Simulation summary

tungsten molybdenum sulfide WMo3S8 (Pmm2, #25), neutral sulfur vacancy defect (site 4 of 4), 24-atom host supercell, chemical potentials taken from the elemental phases by SevenNet-0 (machine-learned potential) (remark: doubtful: it includes the strain energy of another functional's geometry) -> E_form 2.49 eV
hcp Ag (P63/mmc, #194), neutral interstitial boron, biaxially strained by -0.75% in the (0001) plane, supercell of 36 atoms, pure-element chemical potentials by PET-OMat-S (machine-learned potential) -> E_form 2.09 eV
scandium gallium aluminum oxide ScGaAl2O6 (R3, #146), neutral native aluminum interstitial, 40-atom host supercell, chemical potentials taken from the elemental phases by DFT-PBE -> E_form 3.95 eV
Bi2Sb2SeTe5 (Cm, #8), neutral antimony vacancy defect (next to 3 Se and 3 Te), 30-atom host supercell, chemical potentials taken from the elemental phases by r2SCAN+rVV10 (remark: doubtful: it includes the strain energy of another functional's geometry) -> E_form 1.59 eV
GeBi2Te4, neutral tellurium vacancy defect (next to 3 Bi) in a sheet, 28-atom host supercell, chemical potentials taken from the elemental phases by DFT-PBEsol -> E_form 1.21 eV
In3PAs2 (P3m1, #156), neutral phosphorus-on-arsenic antisite defect (site 1 of 2), 24-atom host supercell, chemical potentials taken from the elemental phases by PBE+D3(BJ) (remark: doubtful: it includes the strain energy of another functional's geometry) -> E_form 0.05 eV
cobalt nickel silicide Co3NiSi8 (Pm-3m, #221), neutral nickel-on-silicon antisite defect, 24-atom host supercell, chemical potentials taken from the elemental phases by DFT (LDA) (remark: doubtful: it includes the strain energy of another functional's geometry) -> E_form 1.29 eV
B2 RuZr (Pm-3m, #221), neutral ruthenium vacancy defect, 32-atom simulation cell, Zr-rich chemical potentials by MACE-MPA-0 (machine-learned potential) -> E_form 0.78 eV
SnSi3O8 (C2/m, #12), neutral oxygen vacancy defect (next to 2 Si and 1 Sn), 48-atom host supercell, chemical potentials taken from the elemental phases by MACE-MPA-0 (machine-learned potential) -> E_form 5.11 eV
SiGe (P1, #1), neutral silicon vacancy defect (site 4 of 6), 24-atom simulation cell, Ge-rich chemical potentials by DFT (LDA) (remark: doubtful: it includes the strain energy of another functional's geometry) -> E_form 2.88 eV
graphite (C) (P63/mmc), neutral C vacancy (site 1 of 2), 48-atom cell, from the pure elements by AIREBO (force field) (remark: doubtful: it includes the strain energy of another functional's geometry) -> E_form 7.91 eV
titanium vanadium carbide TiVC2 (R-3m, #166), neutral vanadium vacancy defect, 28-atom host supercell, chemical potentials taken from the elemental phases by PET-OMAD-S (machine-learned potential) -> E_form 6.42 eV